DFT results

With r²SCAN, we obtain for the (010) surface of W2MoGe2Si4 in C2/m (6.9 Å film) a surface energy of 2.2 J/m2. Calculations on In2TeSe in Cm with r2SCAN+D3(BJ) yield a volume of 33 Å³/atom. With PBE+D3(BJ), we obtain for a 2D sheet of ordered Hf0.5Zr0.5SeTe in P2/m (2 layers) a cleavage energy of 0.5 J/m2. Experiment gives bulk AlSb (F-43m) a smallest direct gap of 2.22 eV (300 K). With PBE+D3(BJ), we obtain for the (110) surface of AlSb in F-43m (19.5 Å film) a calculated smallest direct gap of 1.236 eV. Calculations on a Te-for-I substitution (Te_I) in Na3Cl2I in P-3m1 (1 in 4) with PBE yield a lattice constant a of 4.159 Å, a lattice constant c of 10.59 Å, a mean distance from the doped site to its 6 nearest neighbours of 3.167 Å and a change in volume per atom of -0.947 %. Calculations on a neutral Se vacancy (site 2 of 2) in Cd2SSe in P3m1 (32-atom cell, from the pure elements) with PBE (remark: doubtful: it includes the strain energy of another functional's geometry) yield a formation energy of 2.5 eV. With PBE, we obtain for a γ-TiCu(100) slab in P4/nmm (7.8 Å film) a work function of 3.5 eV. With PBE, we obtain for D022 TiAl3 a density of states within about 0.4 eV of the Fermi level of 0.442 states/eV per atom. With PBE, we obtain for a neutral vacancy on the Li sublattice (V_Li) in LiNiAl2 in Fm-3m (32-atom cell) a density of states within about 0.4 eV of the Fermi level of 0.274 states/eV per atom. With r²SCAN, we obtain for a NiSb2(010) slab in Pnnm (12.7 Å film) (remark: doubtful: it includes the strain energy of another functional's geometry) a surface energy of 0.8 J/m2. Calculations on a CoNi2(0001) slab in P-3m1 (12.0 Å film) with r²SCAN yield a work function of 4.7 eV. As measured, Si3N4 (amorphous) has an electron affinity of 2 eV. Calculations on the (0001) surface of β-Si3N4 in P63/m (4.4 Å film) with HSE06@PBE yield an electron affinity of 4.1 eV. Calculations on a BaZn2P2(100) slab in I4/mmm (5.9 Å film) with r2SCAN+SOC yield an electron affinity of 3.5 eV. Calculations on Al substituting for Ge in W2MoGeSi5 in P1 (1 in 4) with PBEsol yield a lattice constant a of 4.555 Å, a lattice constant b of 4.542 Å, a lattice constant c of 6.435 Å, a mean distance from the doped site to its 10 nearest neighbours of 2.637 Å and a change in volume per atom of -0.077 %. With rev-vdW-DF2, we obtain for ordered InTe0.25Se0.25S0.5 in Pm a calculated band gap of 0.3 eV. Calculations on a 2D sheet of GeIn2Te4 in R3m (1 layer) with r2SCAN+rVV10 yield a formation energy of -0.2 eV/atom. Calculations on a thin (10-10)-oriented layer of LiCl (about 14 Å thick, with Br for the outermost Cl) with PBEsol yield an ionization potential of 6.8 eV. With PBEsol, we obtain for In2CTe in R3m a density of states within about 0.4 eV of the Fermi level of 0.047 states/eV per atom. Calculations on the (100) surface of CoNi2Si6 in I4/mmm (7.6 Å film) with PBE yield a density of states within about 0.2 eV of the Fermi level of 0.275 states/eV per atom. With PBEsol, we obtain for Ru2Ni3PtAl6 in Cm a formation energy of -0.7 eV/atom. With PBE, we obtain for a neutral Al-on-Ir antisite defect (Al_Ir) in Ru2IrCuAl4 in Pmmm (32-atom cell) a density of states within about 0.4 eV of the Fermi level of 0.324 states/eV per atom. Calculations on a thin (001)-oriented layer of CoAl (about 12 Å thick (on the ordered crystal's own axes)) with r²SCAN (remark: doubtful) yield a work function of 4.5 eV. Calculations on a Hg-for-Al substitution (Hg_Al) (next to 8 Al, 2 Nb and 2 Ta) in ordered Ta0.5Nb0.5Al3 in C2/m (1 in 36) with PBEsol yield a lattice constant a of 9.378 Å, a lattice constant b of 3.841 Å, a lattice constant c of 7.677 Å, a mean distance from the doped site to its 12 nearest neighbours of 2.856 Å and a change in volume per atom of 0.943 %. Calculations on a neutral vacancy on the Se sublattice (V_Se) in ordered W0.5Mo0.5S1.5Se0.5 in P3m1 (24-atom cell, from the pure elements) with PBE+D3(BJ) yield a formation energy of 2.8 eV.